Simulation summary

Task: estimate the BLYP result for Ni7AgCuSn3 (Imm2, No. 44).
Answer: density of states within about 0.4 eV of the Fermi level 0.691 states/eV per atom

Q: What does MS-PBEl give for Ta3VC2P2 (P-3m1, No. 164)?
A: The density of states within about 0.4 eV of the Fermi level is 0.354 states/eV per atom.

Task: estimate the GGA-PBEsol result for güggenite (MgCu2O3) ([001]–[010] shear strain: +4.5%).
Answer: density of states within about 0.4 eV of the Fermi level 0.359 states/eV per atom, energy relative to the unstrained cell 2.127 meV/atom and shear stress 1.535 GPa

Task: estimate the DFT-LDA result for BaSr3Au4Sn4 (C2/m, No. 12).
Answer: density of states within about 0.4 eV of the Fermi level 0.583 states/eV per atom

Task: estimate the GGA-PBEsol result for Cu5O8 (F-43m, No. 216).
Answer: density of states within about 0.4 eV of the Fermi level 0.754 states/eV per atom, spin polarisation near the Fermi level 45.79 % and largest spin moment on one atom 0.534 μB

Q: What does GGA-PBEsol give for TiCr2AlC2 (P6_3/mmc, No. 194)?
A: The density of states within about 0.4 eV of the Fermi level is 0.673 states/eV per atom, the spin polarisation near the Fermi level is 15.02 % and the largest spin moment on one atom is 0.644 μB.

Q: What does TM give for CuRuAl12 (R-3)?
A: The density of states within about 0.4 eV of the Fermi level is 0.349 states/eV per atom.

Task: estimate the optB86b-vdW result for C8H6P2O2Te4 (P-1, No. 2) (at 1.5 GPa).
Answer: density of states within about 0.4 eV of the Fermi level 0.109 states/eV per atom